| crystal | system | functional | remark | result |
|---|---|---|---|---|
| nitrogen vacancy near the SiO2/GaN(1-100) interface | 4.4 Å into the GaN from interface 2, at a site bonded to 4 Ga | DFT-HSE06 | one site in one model; this method missed its lab check | (+1/0) charge transition level above the a-SiO2 VBM 4.24 eV; (+1/0) charge transition level below the CBM of amorphous SiO2 3.23 eV; thermodynamic charge-state transition energy (0/-1) from the valence band top of GaN 3.14 eV; energy from the 0/-1 defect transition level up to the GaN CBM 0.07 eV; (0/-1) charge transition level above the a-SiO2 VBM 4.41 eV; (0/-1) charge transition level below the CBM of amorphous SiO2 3.06 eV |
| Si vacancy near the interface of SiO2 on 4H-SiC(11-20) | 6.8 Å into the 4H-SiC from interface 2, at a site bonded to 4 C | DFT-HSE06 | one site in one model; the defect moves or rebonds away from this site; this method missed its lab check | (+1/0) charge transition level above the a-SiO2 VBM 4.16 eV; (+1/0) charge transition level below the CBM of amorphous SiO2 3.31 eV; (0/-1) charge transition level above the VBM of 4H-SiC 2.10 eV; (0/-1) level below EC of 4H-SiC 1.04 eV; (0/-1) charge transition level above the a-SiO2 VBM 4.23 eV; (0/-1) charge transition level below the CBM of amorphous SiO2 3.24 eV |
| interstitial H near the interface of a-SiO2 on a-InGaZnO4 (interface model 2) | 4.0 Å into the amorphous SiO2 from interface 2, bonded to 1 O at charge +1, bonded to 1 Si at charge -1 | DFT-HSE06 | one site in one model; one charge is only metastable; its depth differs with its charge; this method missed its lab check | (+1/-1) charge transition level above the a-SiO2 VBM 5.03 eV; (+1/-1) charge transition level below the CBM of amorphous SiO2 2.44 eV |